Calculated properties

## gas-phase dissociative electron attachment e⁻ + Ir(EtCp)(cod) → Ir(EtCp)⁻ + cod, cod: 1,5-cyclooctadiene
r2SCAN-D4//ωB97X-D3(BJ) results
remark: not checked against measurements
minimum energy thermochemically required for the reaction at 0 K: 4.10 eV

## gas-phase dissociative ionization e⁻ + GeEt3Cl → GeEt3 + Cl⁺ + 2 e⁻
PBE0-D3(BJ)//ωB97X-D3(BJ) results
remark: not checked against measurements
minimum energy thermochemically required for the reaction at 0 K: 17.46 eV

## the gas-phase ion-pair formation e⁻ + Nb(O)Me2 → NbMe2⁺ + O⁻ + e⁻
PBE0-D3(BJ)//ωB97X-D3(BJ) results
remark: not checked against measurements
minimum energy thermochemically required for the reaction at 0 K: 12.83 eV

## gas-phase ion-pair formation e⁻ + Mo(MeCp)(CO) → Mo(CO)⁺ + MeCp⁻ + e⁻
r2SCAN-D4//ωB97X-D3(BJ) results
remark: not checked against measurements; a ground state's spin is unsure
minimum energy thermochemically required for the reaction at 0 K: 8.92 eV

## the gas-phase ion-pair formation e⁻ + Pt(OAc)2 → Pt(OAc)⁺ + OAc⁻ + e⁻
ωB97M-V//ωB97X-D3(BJ) results
remark: not checked against measurements
minimum energy thermochemically required for the reaction at 0 K: 9.60 eV

## the gas-phase dissociative electron attachment e⁻ + HfCp2F2 → HfCp2F⁻ + F
PBE0-D3(BJ)//ωB97X-D3(BJ) results
remark: not checked against measurements
minimum energy thermochemically required for the reaction at 0 K: 5.93 eV

## gas-phase dissociative ionization e⁻ + AsEt2 → AsEt + C2H5⁺ + 2 e⁻
B2GP-PLYP-D3(BJ)//ωB97X-D3(BJ) results
remark: not checked against measurements
minimum energy thermochemically required for the reaction at 0 K: 10.46 eV

## gas-phase ion-pair formation e⁻ + Mo(MeCp)(CO)(NO) → Mo(CO)(NO)⁺ + MeCp⁻ + e⁻
r2SCAN-D4//ωB97X-D3(BJ) results
remark: not checked against measurements; the double hybrid and the other functionals disagree
minimum energy thermochemically required for the reaction at 0 K: 10.09 eV